{"compound": "Ca3Cd2P4", "space_group": "C2/m", "method": "r2SCAN meta-GGA", "remark": "without LO-TO splitting", "highest optical phonon frequency at Γ [cm⁻¹]": 402}
{"compound": "KGeP", "space_group": "P3m1", "method": "PET-OMat-S+D3(BJ) (machine-learned potential)", "elastic constant C44 [GPa]": 19.13, "ν (Hill average)": 0.247, "longitudinal wave velocity of the polycrystalline aggregate [km/s]": 4.516, "transverse elastic wave velocity in the polycrystal [km/s]": 2.617, "elastic Debye temperature θ_D [K]": 296.6}
{"compound": "CsRbSeF₆", "space_group": "P3m1", "method": "HSE06 hybrid DFT", "lowest optical phonon frequency at Γ (imaginary shown as negative) [cm⁻¹]": 49.66}
{"compound": "CaZnSi", "space_group": "C2/m", "method": "r²SCAN+SOC", "near-Fermi-level density of states (DOS, window half-width ≈ 0.2 eV) [states/eV per atom]": 0.246}
{"compound": "MgIn₂SnO₆", "space_group": "R3", "system": "+1% uniaxial strain along [1-100], other dimensions held", "method": "r²SCAN+D3(BJ)", "calculated lowest direct bandgap [eV]": 2.490}
{"compound": "Na2Mg2AsBi", "space_group": "P4mm", "method": "DFT-LDA", "volume per atom [Å³/atom]": 24.5}
{"compound": "YCu₄Ag", "space_group": "F4̄3m", "method": "PET-OMat-S (machine-learned potential)", "Hill-averaged shear modulus G_H [GPa]": 30.40, "E_VRH [GPa]": 82.68, "elastic constant C11 [GPa]": 137.2, "elastic constant C12 [GPa]": 79.18, "elastic constant C44 [GPa]": 31.38, "ν (Hill average)": 0.360}
{"compound": "CaSnO₃ (calcium tin oxide)", "space_group": "C2/m", "method": "r²SCAN+rVV10", "heat of formation [eV/atom]": -2.47}
{"compound": "ordered In₀.₇₅Al₀.₂₅Sb₀.₅As₀.₅", "space_group": "C2", "system": "at 1 GPa", "method": "DD-r²SCANH+SOC", "calculated lowest direct bandgap [eV]": 0.822}
{"compound": "BaMgZnGa₂", "space_group": "I4̄m2", "system": "+2% uniaxial strain along [110], other dimensions held", "method": "r2SCAN meta-GGA", "remark": "without LO-TO splitting", "highest optical phonon frequency at Γ [cm⁻¹]": 223}
{"compound": "ordered Ca₀.₅Sr₀.₅Se₀.₅Te₀.₅", "space_group": "R3m", "method": "SCAN+rVV10", "heat of formation [eV/atom]": -2.09}
{"compound": "HfRu2Sb", "space_group": "P4/mmm", "method": "r2SCAN meta-GGA", "ρλ perpendicular to the c-axis [10⁻¹⁶ Ω m²]": 39.26, "ρ_0λ along c [10⁻¹⁶ Ω m²]": 10.62}
{"compound": "ordered ScP₀.₂₅As₀.₇₅", "space_group": "Cmmm", "system": "+1.5% uniaxial strain along [010]", "method": "DFT (PBEsol)", "volume per atom [Å³/atom]": 19.6}
{"compound": "CsAg₂I₃", "space_group": "Immm", "method": "HSE06 hybrid DFT", "lowest optical phonon frequency at Γ (imaginary shown as negative) [cm⁻¹]": -34.50}
{"compound": "ZnHfN2", "space_group": "P3m1", "system": "+1.5% uniaxial strain along [0001]", "method": "r2SCAN meta-GGA", "calculated lowest direct bandgap [eV]": 2.918}
{"compound": "Ti₂Sn₃S₇Se₃", "space_group": "P3m1", "method": "rVV10", "a-axis lattice constant [Å]": 3.678, "cell parameter along the c axis [Å]": 29.55, "mass density [g/cm^3]": 4.382, "mean NN distance [Å]": 2.581}
{"compound": "Li6Br2I3Cl", "space_group": "P1", "method": "DFT (PBEsol)", "compression modulus [GPa]": 19}
{"compound": "ordered Ni₅Sn₀.₅Si₀.₅", "space_group": "C2/m", "method": "PET-OMat-S (machine-learned potential)", "compression modulus [GPa]": 189}
{"compound": "V2Al3", "space_group": "C2/m", "method": "SevenNet-l3i5 (machine-learned potential)", "remark": "doubtful: it relaxed to a cell whose proportions differ from the given one's by over 8%", "lowest optical phonon frequency at Γ (imaginary shown as negative) [cm⁻¹]": 170.0}
{"compound": "Ba₄Sn₃O₁₀", "space_group": "I4/mmm", "method": "MACE-MPA-0 (machine-learned potential)", "volume per atom [Å³/atom]": 15.6}
{"compound": "BaLuF5", "space_group": "P4/mmm", "method": "DFT (PBEsol)", "volume per atom [Å³/atom]": 13.5}
{"compound": "NaCdSb", "space_group": "P6₃/mmc", "method": "r2SCAN meta-GGA", "CBM effective mass [mₑ]": 0.06}
{"compound": "Cu₂NiSiO₄", "space_group": "P2/m", "system": "+1.6% uniaxial strain along [001]", "method": "DFT (PBEsol)", "remark": "without LO-TO splitting", "highest optical phonon frequency at Γ [cm⁻¹]": 751}
{"compound": "ordered AgAl₀.₅Ga₀.₅S₂", "space_group": "I4̄", "method": "PBEsol+D3(BJ)", "longitudinal wave velocity of the polycrystalline aggregate [km/s]": 4.809, "transverse elastic wave velocity in the polycrystal [km/s]": 2.027, "elastic Debye temperature θ_D [K]": 250.5}
{"compound": "ordered YSc₀.₅In₀.₅N₂", "space_group": "Cmmm", "method": "r2SCAN meta-GGA", "volume per atom [Å³/atom]": 13.4}
{"compound": "HfZrBi", "space_group": "I4/mmm", "method": "r²SCAN+SOC", "heat of formation [eV/atom]": -0.21}
{"compound": "ZnInGaTe2S2", "space_group": "P1", "method": "HSE06 hybrid DFT", "calculated VBM–CBM gap [eV]": 1.95}
{"compound": "CuSc₃P₂Te₂", "space_group": "P4̄m2", "method": "TASK", "calculated lowest direct bandgap [eV]": 1.081}
{"compound": "PbTi₂O₅", "space_group": "C2", "method": "DFT-LDA", "remark": "doubtful: it includes the strain energy of another functional's geometry", "heat of formation [eV/atom]": -2.95}
{"compound": "Mg₂PtRhCu₄", "space_group": "I4/mmm", "method": "MS-B86bl", "heat of formation [eV/atom]": -0.28}
{"compound": "YScIn₂N₄", "space_group": "P4mm", "system": "-3% uniaxial strain along [001], other dimensions held", "method": "DFT (PBEsol)", "calculated VBM–CBM gap [eV]": 0.34}
{"compound": "CdSiP₂ (cadmium silicon phosphide)", "space_group": "I4̄2d", "system": "+3.6% uniaxial strain along [110], other dimensions held", "method": "DFT (PBEsol)", "lowest optical phonon frequency at Γ (imaginary shown as negative) [cm⁻¹]": 65.54}